Computed values

Task: estimate the r2SCAN meta-GGA result for a neutral missing Zn atom (next to 12 Zn) in Zn4Ag (space group I4/mmm) (25-site supercell).
Answer: mean radial shift ⟨Δr⟩ of the defect's first neighbours (negative if inward) -0.022 angstrom and displacement d_max of the most displaced host atom 0.143 angstrom

Task: estimate the r2SCAN meta-GGA result for neutral As on the Ga site (site 1 of 4) in Ga4In3AsSb6 (space group P1) (28-site supercell).
Answer: mean radial shift ⟨Δr⟩ of the defect's first neighbours (negative if inward) 0.095 angstrom and displacement d_max of the most displaced host atom 0.169 angstrom

Task: estimate the r2SCAN meta-GGA result for a neutral missing C atom (site 1 of 6) in Zr2HfAl4C6 (space group R3m) (52-site supercell).
Answer: mean radial shift ⟨Δr⟩ of the defect's first neighbours (negative if inward) 0.123 angstrom and displacement d_max of the most displaced host atom 0.408 angstrom

Task: estimate the r2SCAN meta-GGA result for a neutral missing Ni atom in ordered LaNiGe0.5Si0.5 (space group P4mm) (24-site supercell).
Answer: mean radial shift ⟨Δr⟩ of the defect's first neighbours (negative if inward) 0.029 angstrom and displacement d_max of the most displaced host atom 0.081 angstrom

Task: estimate the r2SCAN meta-GGA result for a neutral Li vacancy in Li3SrNb4O12 (space group Im-3) (40-atom cell).
Answer: mean radial shift ⟨Δr⟩ of the defect's first neighbours (negative if inward) 0.123 angstrom and displacement d_max of the most displaced host atom 0.123 angstrom

Task: estimate the r2SCAN meta-GGA result for a neutral missing Mo atom in AlCo2Mo (space group P4/mmm) (32-site supercell).
Answer: mean radial shift ⟨Δr⟩ of the defect's first neighbours (negative if inward) -0.044 angstrom and displacement d_max of the most displaced host atom 0.086 angstrom

Q: What does r2SCAN meta-GGA give for a neutral missing Ba atom in BiMgBa2O6 (space group Fm-3m) (30-site supercell)?
A: The mean radial shift ⟨Δr⟩ of the defect's first neighbours (negative if inward) is 0.074 angstrom and the displacement d_max of the most displaced host atom is 0.112 angstrom.

Q: What does DFT (PBEsol) give for a neutral Al vacancy (site 1 of 3) in MnAl5 (space group P6322) (36-atom cell)?
A: The mean radial shift ⟨Δr⟩ of the defect's first neighbours (negative if inward) is -0.035 angstrom and the displacement d_max of the most displaced host atom is 0.174 angstrom.

Task: estimate the r2SCAN meta-GGA result for a neutral missing S atom in ordered In1.5Ga0.5S1.5Se1.5 (space group R3) (40-site supercell).
Answer: mean radial shift ⟨Δr⟩ of the defect's first neighbours (negative if inward) 0.019 angstrom and displacement d_max of the most displaced host atom 0.890 angstrom

Q: What does r2SCAN meta-GGA give for a neutral Y vacancy (site 1 of 2) in Y3VPd12 (space group P4/mmm) (32-atom cell)?
A: The mean radial shift ⟨Δr⟩ of the defect's first neighbours (negative if inward) is -0.071 angstrom and the displacement d_max of the most displaced host atom is 0.142 angstrom.

Q: What does r2SCAN meta-GGA give for a neutral Ga vacancy (site 1 of 3) in Y4CoGa3 (space group Pmm2) (32-atom cell) (remark: doubtful: the result may have an error that comes from the set-up or the analysis)?
A: The mean radial shift ⟨Δr⟩ of the defect's first neighbours (negative if inward) is 0.176 angstrom.

Q: What does r2SCAN meta-GGA give for a neutral P vacancy (7-fold site) in SrMg5P4 (space group P-3m1) (40-atom cell)?
A: The mean radial shift ⟨Δr⟩ of the defect's first neighbours (negative if inward) is -0.014 angstrom and the displacement d_max of the most displaced host atom is 0.264 angstrom.

Task: estimate the r2SCAN meta-GGA result for neutral Ti on the Sb site in Cu2TiSb (space group P4/mmm) (32-site supercell).
Answer: mean radial shift ⟨Δr⟩ of the defect's first neighbours (negative if inward) -0.067 angstrom and displacement d_max of the most displaced host atom 0.101 angstrom

Q: What does r2SCAN meta-GGA give for a neutral Pb vacancy (site 2 of 4) in Mg3Pb5S8 (space group Amm2) (32-atom cell)?
A: The mean radial shift ⟨Δr⟩ of the defect's first neighbours (negative if inward) is 0.068 angstrom and the displacement d_max of the most displaced host atom is 0.221 angstrom.

Task: estimate the r2SCAN meta-GGA result for a neutral missing Rh atom in AgRh3Ba8 (space group R-3m) (24-site supercell).
Answer: mean radial shift ⟨Δr⟩ of the defect's first neighbours (negative if inward) 0.169 angstrom and displacement d_max of the most displaced host atom 0.190 angstrom

Q: What does r2SCAN meta-GGA give for a neutral Fe vacancy in Mn2FeInN (space group P4/mmm) (30-atom cell)?
A: The mean radial shift ⟨Δr⟩ of the defect's first neighbours (negative if inward) is 0.044 angstrom and the displacement d_max of the most displaced host atom is 0.077 angstrom.

Q: What does r2SCAN meta-GGA give for a neutral missing B atom in Co2BaB2 (space group I4/mmm) (25-site supercell)?
A: The mean radial shift ⟨Δr⟩ of the defect's first neighbours (negative if inward) is 0.021 angstrom and the displacement d_max of the most displaced host atom is 0.033 angstrom.

Q: What does r2SCAN meta-GGA give for a neutral Rh vacancy in TiRh2Sn (space group I4/mmm) (32-atom cell)?
A: The mean radial shift ⟨Δr⟩ of the defect's first neighbours (negative if inward) is -0.025 angstrom and the displacement d_max of the most displaced host atom is 0.126 angstrom.

Q: What does DFT (PBEsol) give for a neutral missing Sc atom (10-fold site) in Ga2AgSc8 (space group C2/m) (33-site supercell)?
A: The mean radial shift ⟨Δr⟩ of the defect's first neighbours (negative if inward) is -0.212 angstrom and the displacement d_max of the most displaced host atom is 0.852 angstrom.

Q: What does r2SCAN meta-GGA give for a neutral missing Sn atom (next to 6 Co) in Sn2CuCo (space group P-6m2) (32-site supercell)?
A: The mean radial shift ⟨Δr⟩ of the defect's first neighbours (negative if inward) is -0.026 angstrom and the displacement d_max of the most displaced host atom is 0.066 angstrom.

Q: What does DFT (PBEsol) give for neutral Se on the Ag site in Ag2SbTe2Se (space group Cm) (36-site supercell)?
A: The mean radial shift ⟨Δr⟩ of the defect's first neighbours (negative if inward) is 0.067 angstrom and the displacement d_max of the most displaced host atom is 0.343 angstrom.

Task: estimate the r2SCAN meta-GGA result for neutral Pd on the Al site in AlPdMg5 (space group P4/mmm) (56-site supercell).
Answer: mean radial shift ⟨Δr⟩ of the defect's first neighbours (negative if inward) -0.074 angstrom and displacement d_max of the most displaced host atom 0.142 angstrom

Q: What does r2SCAN+rVV10 give for a neutral missing S atom (site 3 of 3) in W3NbS3Se5 (space group Pm) (24-site supercell)?
A: The mean radial shift ⟨Δr⟩ of the defect's first neighbours (negative if inward) is -0.031 angstrom and the displacement d_max of the most displaced host atom is 0.056 angstrom.

Q: What does r2SCAN meta-GGA give for a neutral Nb vacancy in NbRu3Ni2Al4 (space group Amm2) (40-atom cell)?
A: The mean radial shift ⟨Δr⟩ of the defect's first neighbours (negative if inward) is -0.016 angstrom and the displacement d_max of the most displaced host atom is 0.075 angstrom.

Task: estimate the r2SCAN meta-GGA result for a neutral missing Ca atom (site 1 of 2) in ZrHf2Ca3As6 (space group C2/m) (36-site supercell).
Answer: mean radial shift ⟨Δr⟩ of the defect's first neighbours (negative if inward) -0.015 angstrom and displacement d_max of the most displaced host atom 0.068 angstrom

Q: What does r2SCAN meta-GGA give for a neutral missing C atom (site 2 of 4) in Ta4Zr3C7 (space group P-1) (42-site supercell)?
A: The mean radial shift ⟨Δr⟩ of the defect's first neighbours (negative if inward) is 0.117 angstrom and the displacement d_max of the most displaced host atom is 0.159 angstrom.

Task: estimate the r2SCAN meta-GGA result for neutral In on the Al site in ordered TiPdAuIn0.5Al0.5 (space group P-4m2) (32-site supercell).
Answer: mean radial shift ⟨Δr⟩ of the defect's first neighbours (negative if inward) 0.152 angstrom and displacement d_max of the most displaced host atom 0.183 angstrom

Q: What does r2SCAN meta-GGA give for a neutral Sb-on-Sn antisite (next to 11 Ag and 1 Cu) in Ag11CuSn3Sb (space group Pmm2) (32-atom cell)?
A: The mean radial shift ⟨Δr⟩ of the defect's first neighbours (negative if inward) is 0.022 angstrom and the displacement d_max of the most displaced host atom is 0.043 angstrom.

Task: estimate the r2SCAN meta-GGA result for a neutral missing Rh atom in ZnRh4Ge2 (space group P4/mmm) (28-site supercell).
Answer: mean radial shift ⟨Δr⟩ of the defect's first neighbours (negative if inward) -0.031 angstrom and displacement d_max of the most displaced host atom 0.126 angstrom

Q: What does r2SCAN meta-GGA give for a neutral missing Cu atom (site 4 of 4) in Cu3Sr (space group C2/m) (36-site supercell)?
A: The mean radial shift ⟨Δr⟩ of the defect's first neighbours (negative if inward) is 0.113 angstrom and the displacement d_max of the most displaced host atom is 0.233 angstrom.

Q: What does r2SCAN meta-GGA give for a neutral missing Cr atom in HfGaCr3Se8 (space group R3m) (26-site supercell)?
A: The mean radial shift ⟨Δr⟩ of the defect's first neighbours (negative if inward) is 0.030 angstrom and the displacement d_max of the most displaced host atom is 0.234 angstrom.

Q: What does r2SCAN meta-GGA give for a neutral missing Sn atom in SnAg2La5 (space group I4/mcm) (32-site supercell)?
A: The mean radial shift ⟨Δr⟩ of the defect's first neighbours (negative if inward) is -0.228 angstrom and the displacement d_max of the most displaced host atom is 1.236 angstrom.